DFT results

- B2NP (P3m1): PBEsol+D3(BJ) electronic density of states near the Fermi level (within about 0.4 eV) 0.237 states/eV per atom
- ZnAg2GeH8 (No. 156): LDA electronic density of states near the Fermi level (within about 0.4 eV) 0.113 states/eV per atom
- Co3Fe (No. 187): r2SCAN electronic density of states near the Fermi level (within about 0.4 eV) 0.942 states/eV per atom, spin polarisation in the vicinity of the Fermi level -72.86 %, maximum local spin moment 2.784 Bohr magnetons
- NiTi2 (No. 227), at 1.5 GPa: PBEsol (remark: doubtful: the average over energy may be far from the value at the Fermi level itself, and can even change the other way) electronic density of states near the Fermi level (within about 0.4 eV) 1.456 states/eV per atom
- In5Ag4Au3 (No. 156), +1% biaxial strain in the (0001) plane: PBE+D3(BJ) electronic density of states near the Fermi level (within about 0.4 eV) 0.349 states/eV per atom, strain energy 1.184 meV atom⁻¹, avg. in-plane stress (+ = tension) 0.802 GPa
- Si3C (No. 156), +2.4% biaxial strain in the (0001) plane: GFN1-xTB (tight binding) electronic density of states near the Fermi level (within about 0.4 eV) 0.168 states/eV per atom, strain energy 12.90 meV atom⁻¹, avg. in-plane stress (+ = tension) 5.071 GPa
- LiZr4N4Cl4 (R-3m), +1.5% biaxial strain in the (0001) plane: PBE+D3(BJ) electronic density of states near the Fermi level (within about 0.4 eV) 0.148 states/eV per atom, strain energy 5.494 meV atom⁻¹, avg. in-plane stress (+ = tension) 3.576 GPa
- Ti3HfSi8 (No. 38), +4.5% shear strain between [100] and [010]: optB88-vdW electronic density of states near the Fermi level (within about 0.4 eV) 0.288 states/eV per atom
- Al3Ga3N3As2P (No. 157), -3.6% biaxial strain in the (0001) plane, other dimensions held: PBEsol electronic density of states near the Fermi level (within about 0.4 eV) 0.142 states/eV per atom, strain energy 33.20 meV atom⁻¹, avg. in-plane stress (+ = tension) -9.489 GPa
- Ti3ZrSi8 (No. 25): PBEsol electronic density of states near the Fermi level (within about 0.4 eV) 0.271 states/eV per atom
- V3HfSi8 (No. 38), +0.75% uniaxial strain along [001]: PBE electronic density of states near the Fermi level (within about 0.4 eV) 0.541 states/eV per atom
- CoBe12 (No. 139), -0.5% biaxial strain in the (001) plane: PBE electronic density of states near the Fermi level (within about 0.4 eV) 0.165 states/eV per atom
- Ti11MgSi8 (No. 83): r2SCAN electronic density of states near the Fermi level (within about 0.4 eV) 0.687 states/eV per atom
- Pt3Co2Si10 (No. 139), at 6 GPa: LAK electronic density of states near the Fermi level (within about 0.4 eV) 0.151 states/eV per atom
- ReMoW2S8 (No. 187): r²SCAN+rVV10 electronic density of states near the Fermi level (within about 0.4 eV) 0.241 states/eV per atom
- hexagonal Mg2Ni (P6222), at 20 GPa: PBE electronic density of states near the Fermi level (within about 0.4 eV) 0.425 states/eV per atom